DFT results

Calculations on the band of the skeletal bend at C bonded to two C and N (mixed with the skeletal bend at CH bonded to two C and Ru; the highest in wavenumber of 3 such; one mode per cell) at the reacting site after the step aniline → NHPh* + H* (aniline dissociates at a bond to H) on adsorbate-free Ru(0001) (1.0 nm² cell) with r²SCAN+rVV10 (remark: the product may have lower forms) yield a relative weight of the specified vibration in the band of 46 %.
With r²SCAN+rVV10, we obtain for the band of the rock of SiH2 bonded to Cl and O (mixed with the twist of SiH2 bonded to Cl and O; one mode per cell) at the reacting site after the step O-H* + SiH2Cl2 → O-SiH2Cl* + HCl on hydroxylated α-Al$_{2}$O$_{3}$(0001) surface with 15.3 bridging OH groups per nm² (1.4 nm² cell) (remark: the product may have lower forms) a relative weight of the specified vibration in the band of 47 %.
With r²SCAN+rVV10, we obtain for the band of the rock of CH3 bonded to C (mixed with the twist of CH2 bonded to C and S; C-C stretch of CH3 bonded to C; the higher in wavenumber of 2 such; 2 modes per cell) at the reacting site after the step OH* + EtSH → SEt* + H2O on hydroxylated monoclinic HfO2(-111), with 2.3 terminal OH and 2.3 bridging OH per nm² (1.3 nm² cell) (remark: the product may have lower forms) a relative weight of the specified vibration in the band of 38 %.
Calculations on the band of the rock of CH3 bonded to C (mixed with the C-C stretch of CH3 bonded to C; the highest in wavenumber of 4 such; 4 modes per cell) at the reacting site after the step Hf(NEtMe)4 → Hf(NEtMe)3* + NEtMe* on bare α-quartz SiO2(0001), closed by siloxane bridges (1.4 nm² cell) with r²SCAN+rVV10 (remark: the product may have lower forms) yield a relative weight of the specified vibration in the band of 42 %.
With r²SCAN+rVV10, we obtain for the band of the symmetric stretch of H bonded to B and Ge (mixed with the antisymmetric stretch of H bonded to B and Ge; one mode per cell) at the reacting site after the step B2H6(g) → BH3* + BH3(g) (at the two atoms of one dimer (bare Ge and bare Ge)) on otherwise H-covered Si(001)-2×1, with its top layer of Ge (2.4 nm² cell) (remark: the product may have lower forms) a relative weight of the specified vibration in the band of 72 %.
Calculations on the band of the skeletal bend at Si bonded to three C and O (mixed with the skeletal bend at In bonded to six O; antisymmetric In-O stretch of O bonded to two In and Si; the higher in wavenumber of 2 such; one mode per cell) at the reacting site after the step O-H* + SiMe3(NMe2) → O-SiMe3* + HNMe2 on hydroxylated (111) surface of bixbyite In$_{2}$O$_{3}$ with a bridging OH density of 3.4 nm⁻² (1.8 nm² cell) with r²SCAN+rVV10 (remark: noisy force constants; the product may have lower forms; less sure, as it couples to atoms that were held) yield a relative weight of the specified vibration in the band of 45 %.
With r²SCAN+rVV10, we obtain for the band of the antisymmetric Si-N stretch of NH bonded to two Si (mixed with the bend of NH bonded to two Si; one mode per cell) at the reacting site after the step N-H* + MoF6 → N-MoF5* + HF on β-Si$_{3}$N$_{4}$(0001) surface terminated with 6.0 NH$_{2}$ and 6.0 NH per nm² (1.5 nm² cell) (remark: the product may have lower forms; less sure, as it couples to atoms that were held) a relative weight of the specified vibration in the band of 59 %.
With r²SCAN+rVV10, we obtain for the band of the skeletal bend at Ge bonded to three Ge and N (mixed with the torsion of CH3 bonded to N; motion of the slab's own bonds; one mode per cell) at the reacting site after the step Ge-H* + SiMe3(NMe2) → Ge-NMe2* + SiHMe3 on H–Ge(100)(2×1) with one Ge–H bond per dimer atom (1.3 nm² cell) (remark: the product may have lower forms) a relative weight of the specified vibration in the band of 28 %.
Calculations on the band of the rock of GeH3 bonded to Si (mixed with the motion of the slab's own bonds; 4 modes per cell) at the reacting site after the step Ge2H6(g) → GeH3* + GeH3* (at the two atoms of one dimer (bare Si and bare Si)) on otherwise H-covered Si0.25Ge0.75(001)-2×1 (2.5 nm² cell) with r²SCAN+rVV10 (remark: the product may have lower forms) yield a relative weight of the specified vibration in the band of 66 %.
Calculations on the band of the rock of CH3 bonded to N (mixed with the umbrella of CH3 bonded to Si; the highest in wavenumber of 4 such; one mode per cell) at the reacting site after the step SiMe3(NMe2) → SiMe3* + NMe2* on bare AlN(10-10) (0.9 nm² cell) with r²SCAN+rVV10 (remark: the product may have lower forms) yield a relative weight of the specified vibration in the band of 45 %.
With r²SCAN+rVV10, we obtain for the band of the wag of NH2 bonded to Ga (mixed with the rock of NH2 bonded to Ga; the highest in wavenumber of 3 such; 6 modes per cell) on GaN(0001) with 0.75 ML NH$_{2}$ and 0.25 ML NH$_{3}$ on the top-layer Ga atoms (1.0 nm² cell) (remark: the slab has an unscreened polarization field) a relative weight of the specified vibration in the band of 60 %.